First-principles data

bond scission of adsorbed HCN that gives CH* and N* on rhodium (111) | r²SCAN+rVV10//rev-vdW-DF2 (remark: not checked against measurements; the slab's lower magnetic state isn't used) | surface reaction energy ΔE, each adsorbate in its own cell -0.85 eV
reaction OsOCl4(g) → OsOCl3(g) + Cl(g) | PBE0-D3(BJ)//ωB97X-D3(BJ) (remark: not checked against measurements) | D_0 2.34 eV
gas-phase silyl group transfer between Ga(CH3)3 and Si2H6 producing Ga(SiH3)(CH3)2 and SiH3CH3 | transition-state theory with Eckart tunneling on CCSD(T)//ωB97X-D3(BJ) (remark: not checked against measurements; its basis overbinds saddles with such heavy atoms, so the barrier is probably too low) | common logarithm of the high-pressure limiting rate coefficient in cm³ molecule⁻¹ s⁻¹ at 100 °C -35.0 | common logarithm of the high-pressure limiting rate coefficient in cm³ molecule⁻¹ s⁻¹ at 200 °C -30.7 | common logarithm of the high-pressure limiting rate coefficient in cm³ molecule⁻¹ s⁻¹ at 300 °C -27.8 | common logarithm of the high-pressure limiting rate coefficient in cm³ molecule⁻¹ s⁻¹ at 400 °C -25.8
the aqueous cleavage of the Si-Ge bond of Si(OSiH3)3-GeH3 (a cluster model of SiGe under its native oxide) by HF, 3 further explicit waters, etchant at 1 mol/L, associative path | ωB97M-V/SMD//B3LYP-D4 (remark: this method missed its lab check) | relative Gibbs energy of the pre-reactive complex (25 °C, separated reactants as zero) 36.6 kJ mol⁻¹ | Gibbs free energy difference ΔG at 25 °C of transition state 1 (Si-F formation accompanied by H transfer) with respect to the sum of the isolated reactants 60.1 kJ mol⁻¹ | ΔG for forming the first intermediate, an adduct, from the separate reactants at 25 °C 53.4 kJ mol⁻¹ | ΔG_TS2 relative to the free reactants (Si-Ge breaking, T = 25 °C) 77.6 kJ mol⁻¹ | G_rel of the product complex (25 °C, reference: infinitely separated reactants) -83.0 kJ mol⁻¹
bare Si(100), with buckled dimers (p(2×2)), Zr atom (bonded to 4 N, and to 2 Si of the surface) of intact adsorbed Zr(NMe2)4, coverage 0.85 per nm² | r²SCAN on r²SCAN+rVV10 geometries | Q_Bader of Zr (ground state) 2.23 e
H-covered InP(001)-2×2, reaction SiH4(g) + H* → SiH3* + H2(g) (exchange with a surface group; the molecule's H atom bonds to the surface group's H atom, and the rest of the molecule stays on the surface) at a surface P atom, one H on each dimer, 1.39 nm² cell | r²SCAN+rVV10 | difference in zero-point energy between the transition state and the adsorbed state -0.08 eV | ZPE contribution to the saddle-point energy relative to the separated reactants -0.04 eV | ΔZPE_ads before reaction 0.04 eV | zero-point vibrational energy (ZPVE) correction to the reaction energy between separated reactants and separated products -0.11 eV
underdense amorphous InGaZnO4 of density 4.75 g/cm³, In atom (bonded to 5 O; 3.43 Å from the defect) at an O vacancy holding one H (charge -1; as H on metal; the missing O was bonded to 2 In and 1 Ga; nearest metals Ga at 1.6 Å, In at 2.3 Å, Ga at 3.3 Å, In at 3.6 Å and In at 3.7 Å) | LAK on r²SCAN geometries (remark: such values missed their lab check, which had only other elements; a learned potential made the glass; metals trap two of the electrons, and in HSE06 such forms are almost never as stable as charge +1) | QCC C_Q for In-115 77 MHz
amorphous phase of In-Ga-Zn-O with 2:1:1 cation stoichiometry, O atom (bonded to 1 In, 1 Ga and 1 Zn; 2.99 Å from the defect) at an O vacancy holding one H (charge +1; as H on metal; the missing O was bonded to 1 In, 1 Ga and 1 Zn; nearest metals Zn at 1.7 Å, In at 2.1 Å, Ga at 2.5 Å, Ga at 3.0 Å and Zn at 3.6 Å) | r2SCAN (remark: not checked against measurements; a learned potential made the glass; includes a lasting rearrangement of the glass; without the cell's charged background, about 0.2 eV higher per unit of positive charge; with the core hole its sign may differ) | O 1s binding energy shift in the initial-state approximation, relative to the O mean in the pristine film 0.23 eV | initial-state chemical shift of the O 1s XPS binding energy from the same atom's defect-free value 0.44 eV
B-for-Si substitution at the (110) twin interface in MnP-type NiSi, one solute atom per 0.68 nm² | r2SCAN (remark: not checked against measurements; the fracture surfaces are metastable) | Rice-Wang ΔW_sep per solute, no solute migration to a better surface site after cleavage (< 0 embrittling) -0.26 eV | change in work of separation per unit area (solute left in its as-cleaved position) -0.06 J/m^2 | surface segregation energy from a substitutional site in bulk NiSi, solute left at its as-cleaved site (negative if bound) -0.65 eV
gas-phase dissociative ionization e⁻ + ZrCpCl → ZrCl + Cp⁺ + 2 e⁻ | r²SCAN-D4//ωB97X-D3(BJ) (remark: not checked against measurements; a ground state's spin is unsure) | reaction threshold energy from thermochemistry at 0 K 12.95 eV
amorphous phase of In-Ga-Zn-O with 2:2:1 cation stoichiometry, Ga atom (bonded to 4 O at 1.82 to 1.89 Å), defect-free, quenched sample 6 | HSE06 on r²SCAN geometries (remark: such values missed their lab check; a learned potential made the glass) | C_Q (e²qQ/h) of ⁷¹Ga 13.1 MHz
a shorted capacitor of polar (Pca21) Hf0.5Zr0.5O2 (001) between W(110) electrodes, 8 cation planes thick, ordered alloy, bcc W strained to fit the film, abrupt single-domain model, polarization counted from cubic fluorite, with 1/2 O added for each outermost cation at its top interface, polarized away from the top interface | RPBE on r²SCAN+rVV10 geometries (remark: not checked against measurements) | E_z in the film (+z along the out-of-plane polarization) 1.1 MV/cm
aluminum nitride (AlN), aluminum-site lead, charge -1 | r2SCAN | minimum principal value of the onsite force-constant tensor Φ_ii of the lead atom 15.8 eV/Å² | middle eigenvalue of the on-site force-constant matrix of Pb 15.8 eV/Å² | on-site force constant of Pb along the stiffest direction 16.0 eV/Å²
Cu in Fm-3m, free-standing 0.62 nm thick (111) film, 3 atomic layers, with 9 F atoms/nm² adsorbed in an ordered layer on the top face | r2SCAN | relaxed interlayer distance between layers 1 and 2 from the top 2.041 angstrom | relaxed interlayer distance between layers 2 and 3 from the top 2.051 angstrom
beta-gallium oxide, pair made of the oxygen vacancy and the oxygen vacancy, on the O site with 3 Ga neighbours at a mean 1.91 Å and the O site with 3 Ga neighbours at a mean 1.87 Å, net spin 1 μB at charge +3 and 0 μB at charge +2, in a metastable form at charge +3 | HSE06 (remark: one charge is never the lowest (negative U); the pair isn't bound at some charges; from an extrapolated curve; such barriers missed their lab check, and real ones can be far lower) | classical electron trapping barrier from configuration-coordinate potential energy curves, defect charge +3 before capture 0.67 eV
Al3Nb in I4/mmm, jump of one host Al atom into a neighboring Al vacancy, 2.88 Å jump with fractional vector -0.5, 0, -0.25, from the 2b Al site to the 4d Al site, D022 structure | PBEsol (remark: not checked against measurements) | activation barrier for the jump 0.83 eV | reverse barrier height E_b(reverse) 1.21 eV
Zn + Ge system (two neutral atoms in free space), lowest electronic state found, relative to the separate atoms | scalar-relativistic ωB97M-V (remark: not checked against measurements) | pair interaction energy at an interatomic distance of 2 Å 0.327 eV | pair interaction energy at an interatomic distance of 2.2 Å -0.394 eV
HfO2:V,N (antipolar Pbca, V = 6.25% of cations, N = 3.12% of anions), stress-free, one quasi-random Hf30V2O62N2 cell | r²SCAN+rVV10 | effective CN of N 1.0 | average first-shell bond length of N 1.627 angstrom
fluorinated wurtzite ZnO(10-10), with 11.9 F per nm², surface Zn atom (bonded to 3 O and F, and to O of the adsorbate; 2.5 Å below the adsorbate-free surface's top heavy atom) beside reacted HCOOH (split into CHO2 (on Zn) and H (on O)), coverage 0.75 per nm² | r²SCAN on r²SCAN+rVV10 geometries (remark: the surface is metastable, as it has a lower form; other products may be lower) | Q_Bader of Zn (ground state) 1.36 e | Zn Bader charge (core-hole state, incl. hole charge) 1.95 e
α-alumina in R-3c, aluminum-site niobium | HSE06 | nearest-neighbor Nb-O distance (charge state +2) 1.88 angstrom | niobium displacement from the lattice site in the +2 charge state 0.06 angstrom | nearest-neighbor Nb-O distance (charge state +1) 1.90 angstrom | niobium displacement from the lattice site in the +1 charge state 0.08 angstrom | nearest-neighbor Nb-O distance (charge state 0) 2.03 angstrom | niobium displacement from the lattice site in the 0 charge state 0.08 angstrom
reaction OsOCl3(g) → OsOCl2(g) + Cl(g) | B2GP-PLYP-D3(BJ)//ωB97X-D3(BJ) (remark: not checked against measurements) | D_0 2.54 eV
cubic yttrium oxide in Ia-3, yttrium vacancy, charge +2, spin 3/2, on the Y site with 6 O at a mean 2.28 Å, about C2 symmetry, nucleus: Y with 6 O at 2.20 to 2.40 Å, 2.4 Å from the atom with the most spin, mean of 2 alike | PBEsol on HSE06 geometries (remark: the state is in doubt; the ground state is unsure; the isotropic part lacks core polarization) | ⁸⁹Y isotropic hyperfine coupling constant 1.34 MHz | Y-89 axial HFCC b (A∥ = a_iso + 2b) -0.18 MHz
the gas-phase dissociative electron attachment e⁻ + InEtCl2 → InEtCl⁻ + Cl | CCSD(T)//ωB97X-D3(BJ) (remark: not checked against measurements) | reaction threshold energy from thermochemistry at 0 K 1.80 eV
chlorine occupying ruthenium sites at a Σ7 (321)/[-111] symmetrical tilt boundary in RuAl with the CsCl structure, 1.0 solute atoms per nm² | PBEsol (remark: not checked against measurements) | segregation energy from the same sort of site in bulk RuAl (negative if bound) at the most stable site -1.64 eV
HCHO adsorbed on Mo(110) | detailed balance with unit sticking on RPBE//rev-vdW-DF2 (remark: the same calculation in rev-vdW-DF2 missed its lab check on binding energies) | log10(k_des/s⁻¹) at 200 °C 1.0 | log10(k_des/s⁻¹) at 300 °C 3.8 | log10(k_des/s⁻¹) at 400 °C 5.8
H-covered Si0.75Ge0.25(001)-2×1, coherently strained to Si (−1.0% in-plane strain), reaction Si2H6(g) + H* → SiH3* + SiH4(g) (exchange with a surface group; the molecule's Si atom gives one of its own H atoms to the leaving group, and takes the surface's) at a surface Si atom, 2.36 nm² cell | r²SCAN+rVV10 (remark: not checked against measurements; one random arrangement of the alloy) | precursor-state adsorption energy before reaction (negative = bound) -0.35 eV | reaction energy ΔE, separated reactants → separated products -0.29 eV | energy change from separated reactants to products still adsorbed on the surface -0.44 eV | desorption energy E_des (gaseous product) 0.15 eV
bare β-Si3N4 (0001) surface, Cl atom (bonded to Si of the surface) of the adsorbed product of the step HfCl4 → HfCl3* + Cl*, coverage 0.67 per nm² | r²SCAN ΔSCF on r²SCAN+rVV10 geometries (remark: its lab check passed, but had no case like this; the surface is metastable, as it has a lower form; the product may have lower forms) | Cl 2p3/2 binding energy (referenced to the vacuum level of the adsorbate-free surface, calibrated to one measured line) 204.31 eV
zinc-blende SiGe in F-43m, interstitial Ge, an ordered alloy, net spin 1 μB at charge +1 and 0 μB at charge 0, in a metastable form at charge +1 | HSE06 (remark: one charge is never the lowest (negative U); the same atoms are lower as another defect; one vibration describes it poorly; from an extrapolated curve; such barriers missed their lab check, and real ones can be far lower) | classical electron trapping barrier from configuration-coordinate potential energy curves, defect charge +1 before capture 0.42 eV
the gas-phase dissociative electron attachment e⁻ + CoCp(C2H4) → Co(C2H4)⁻ + Cp | r²SCAN-D4//ωB97X-D3(BJ) (remark: not checked against measurements; a ground state's spin is unsure) | reaction threshold energy from thermochemistry at 0 K 3.46 eV
single lithium adatom on a suspended pristine graphene membrane | r²SCAN+rVV10 (remark: not checked against measurements) | through-sheet diffusion barrier from where the atom lands 7.58 eV
amorphous SiO2 with 4.1 OH per nm², reaction O-H* + RuO4 → O-RuO3(OH)* at a full inhibitor layer of butylphosphonic acid (bound by BuPO3H2 + OH* → PC4H10O3* + H2O; 3.4 per nm²), 1.45 nm² cell, gas at 10 Pa | transition-state theory on optB88-vdW//r²SCAN+rVV10 (remark: not checked against measurements; one patch of a glass that a learned potential made; the product can fall back, so it assumes a further step that takes 1 s; the slab has a lower form; with estimated vibrations) | log10 of the net rate per site in s⁻¹ at 150 °C, ignoring competing reactions -29.5 | log10 of the net rate per site in s⁻¹ at 250 °C, ignoring competing reactions -26.2 | log10 of the net rate per site in s⁻¹ at 350 °C, ignoring competing reactions -23.9
gaseous W(PF3), name: (trifluorophosphine)tungsten | binary-encounter-Bethe (BEB) theory on Hartree-Fock orbitals with an ωB97M-V threshold (remark: not checked against measurements; its ionization threshold is unsure; Hartree-Fock's electronic state may differ from DFT's; a ground state's spin is unsure) | total electron impact ionisation cross-section at 50 eV 10.4 Å² | total electron impact ionisation cross-section at 70 eV 11.1 Å² | total electron impact ionisation cross-section at 100 eV 11.1 Å² | total electron impact ionisation cross-section at 200 eV 9.31 Å² | total electron impact ionisation cross-section at 500 eV 5.77 Å² | total electron impact ionisation cross-section at 1000 eV 3.59 Å²